Calculated properties

According to r²SCAN on HSE06 geometries, an indium substitutional on gallium next to a zinc substitutional on gallium in hexagonal gallium(III) nitride (charge 0, spin 1/2, about Cs symmetry, nucleus: Ga with 4 N at 1.93 to 1.96 Å, 1.95 Å from the atom with the most spin, mean of 2 alike) (remark: the isotropic part lacks core polarization; in a test radical the isotropic part was over 25% off the all-electron value) has an isotropic hyperfine parameter a(⁶⁹Ga) of -63.4 MHz and an anisotropic part (A∥ − a_iso)/2 of the ⁶⁹Ga hyperfine interaction of 1.56 MHz.